Q: What does r²SCAN give for La3Co4Sn13 (Pm-3n)?
A: The formation energy from the elements is -0.3 eV atom⁻¹.

Task: estimate the LDA result for ScRuGe (P-62m).
Answer: formation energy from the elements -0.8 eV atom⁻¹

Task: estimate the PBE result for rock-salt CsCl (Fm-3m) (remark: doubtful: it includes the strain energy of another functional's geometry).
Answer: formation energy from the elements -2.0 eV atom⁻¹
As measured, CsCl (CsCl type, Pm-3m) has a formation enthalpy of -433 kJ/mol (298 K).

Task: estimate the vdW-DF-C09 result for TiHf3C2N2 (P4mm, #99) (remark: doubtful: it includes the strain energy of another functional's geometry).
Answer: formation energy from the elements -1.7 eV atom⁻¹

Task: estimate the PBE result for Hf4ZnCa2SnO12 (Immm, #71) (remark: doubtful: it includes the strain energy of another functional's geometry).
Answer: formation energy from the elements -3.0 eV atom⁻¹

Task: estimate the PBE+D4 result for Na2CO3 (C2/m, #12).
Answer: formation energy from the elements -1.8 eV atom⁻¹
When it is measured, the formation enthalpy is -1131 kJ/mol (298 K).

Task: estimate the PBE+D3(BJ) result for Mo3SSe4Te (Cm, #8).
Answer: formation energy from the elements -0.7 eV atom⁻¹

Task: estimate the PBEsol result for TiGeN2O (Cc, #9).
Answer: formation energy from the elements -1.2 eV atom⁻¹

Task: estimate the PBE result for HfZrCSi (Pmc21) (remark: doubtful: it includes the strain energy of another functional's geometry).
Answer: formation energy from the elements -0.4 eV atom⁻¹

Q: What does r²SCAN give for CrGe2S3 (Immm)?
A: The formation energy from the elements is -0.4 eV atom⁻¹.

Task: estimate the revPBE+D3(BJ) result for Ag2Li2SO (Immm, #71) (remark: doubtful: it includes the strain energy of another functional's geometry).
Answer: formation energy from the elements -0.8 eV atom⁻¹

Q: What does PBEsol give for ordered PdGe0.25Si0.75 (Pm, #6)?
A: The formation energy from the elements is -0.6 eV atom⁻¹.